Simulation summary

gaseous Ru(SiH3)2(dmbd)(CO)2, dmbd: 2,3-dimethylbutadiene / ωB97X-D3(BJ) / permanent electric dipole moment (μ): 4.96 D
gaseous ZnHCl / PBE0-D3(BJ) / magnitude of the dipole moment: 1.76 D / ε_HOMO: -8.93 eV / theoretical HOMO–LUMO gap: 8.27 eV / vibrational zero-point energy: 20.2 kJ mol⁻¹ / standard entropy S° at 298 K: 244 J/(mol K) / strongest infrared absorption peak, harmonic wavenumber: 457 1/cm
gaseous GaMe2(OEt) / PBE0-D3(BJ) / magnitude of the dipole moment: 1.54 D / ε_HOMO: -7.44 eV / theoretical HOMO–LUMO gap: 7.03 eV / vibrational zero-point energy: 371.9 kJ mol⁻¹ / standard entropy S° at 298 K: 422 J/(mol K) / strongest infrared absorption peak, harmonic wavenumber: 1149 1/cm
isolated F⁰–Bi⁰ atom pair, lowest state found, a positive value means Bi is the positive end of the dipole / scalar-relativistic r²SCAN / dipole moment at R = 1.2 Å: -2.64 D / dipole moment at R = 1.3 Å: -1.86 D / dipole moment at R = 1.4 Å: -1.13 D / dipole moment at R = 1.5 Å: -0.43 D / dipole moment at R = 1.6 Å: 0.26 D / dipole moment at R = 1.8 Å: 1.59 D
gaseous LaBr2(NH2), name: amidodibromolanthanum / ωB97M-V without VV10//ωB97X-D3(BJ) / magnitude of the dipole moment: 2.97 D
gaseous Al(C2H5)2Br / ωB97X-D3(BJ) / permanent electric dipole moment (μ): 2.27 D
gaseous ZnS, name: zinc monosulfide / ωB97M-V without VV10//ωB97X-D3(BJ) / magnitude of the dipole moment: 5.65 D
gaseous InC9H19N2, the monomer of In2(C7H13N2)2(Me)4 (C7H13N2 has SMILES CC(C)[N-]C1=NCCC1), from the crystal with space group P21/c, 2 formula units per primitive cell, hypothetical packing copied from the Al analogue / rev-vdW-DF2 / net dipole moment: 1.77 D